Simulation summary

InNbS3 in P21/m, +1% biaxial strain in the (100) plane, other dimensions held | r2SCAN+D3(BJ) | mean density of states in a window of roughly ±0.2 eV centred on E$_{F}$ 0.196 states/eV per atom | strain energy 1.522 meV/atom | average in-plane stress (tensile positive) 1.358 GPa
Ti$_{3}$Ni$_{2}$Zn in P4/mmm | mBEEF | mean density of states in a window of roughly ±0.2 eV centred on E$_{F}$ 1.242 states/eV per atom
molybdenum(IV) sulfide (MoS$_{2}$) in P6$_{3}$mc, lattice parameters set to VS$_{2}$ values | r2SCAN+D3(BJ) | mean density of states in a window of roughly ±0.2 eV centred on E$_{F}$ 0.368 states/eV per atom
Ru7Ir in P-6m2 | r2SCAN | mean density of states in a window of roughly ±0.2 eV centred on E$_{F}$ 0.747 states/eV per atom
CuAl8 in I4/mmm | BEEF-vdW | mean density of states in a window of roughly ±0.2 eV centred on E$_{F}$ 0.329 states/eV per atom
MnAg$_{3}$ in Pm-3m | BLYP (remark: not the ground state) | mean density of states in a window of roughly ±0.2 eV centred on E$_{F}$ 0.674 states/eV per atom | average Fermi velocity 5.348 10⁵ m/s | spin polarization around the Fermi energy -53.80 % | maximum local spin moment 4.183 μ_B
Hf$_{4}$N$_{3}$ in C2/m | r2SCAN | mean density of states in a window of roughly ±0.2 eV centred on E$_{F}$ 0.344 states/eV per atom
vanadium(IV) sulfide (VS$_{2}$) in P4$_{2}$/mnm, under +3.38% shear between [001] and [110] | r2SCAN | mean density of states in a window of roughly ±0.2 eV centred on E$_{F}$ 0.828 states/eV per atom | strain energy 4.501 meV/atom | tangential stress 2.494 GPa
NbWMoS$_{6}$ in P3m1 | HSE06 | mean density of states in a window of roughly ±0.2 eV centred on E$_{F}$ 0.234 states/eV per atom
Mg7Li in P-6m2 | PBEsol | mean density of states in a window of roughly ±0.2 eV centred on E$_{F}$ 0.381 states/eV per atom
TaNbCN in R-3m | TPSS | mean density of states in a window of roughly ±0.2 eV centred on E$_{F}$ 0.275 states/eV per atom
In$_{2}$Ga$_{2}$AsSb$_{3}$ in R-3m, uniaxial strain ∥ [0001]: -1.5% | r2SCAN (remark: doubtful) | mean density of states in a window of roughly ±0.2 eV centred on E$_{F}$ 0.562 states/eV per atom
Zr$_{6}$C in P-31m | HSE06 | mean density of states in a window of roughly ±0.2 eV centred on E$_{F}$ 0.501 states/eV per atom | Hill-averaged shear modulus G$_{H}$ 64.70 GPa | aggregate Young's modulus Y (VRH) 161.6 GPa | elastic tensor component C$_{11}$ 195.5 GPa | elastic tensor component C$_{12}$ 62.80 GPa | elastic tensor component C$_{13}$ 61.28 GPa
Nb$_{5}$Ni$_{2}$ in I4/mmm, at 8 gigapascals | r2SCAN | mean density of states in a window of roughly ±0.2 eV centred on E$_{F}$ 0.943 states/eV per atom
TaRu in P4/mmm, at 8 gigapascals | BLYP | mean density of states in a window of roughly ±0.2 eV centred on E$_{F}$ 1.070 states/eV per atom | average Fermi velocity 4.744 10⁵ m/s
Hf$_{2}$FeSi in I-4m2 | r2SCAN+rVV10 | mean density of states in a window of roughly ±0.2 eV centred on E$_{F}$ 0.733 states/eV per atom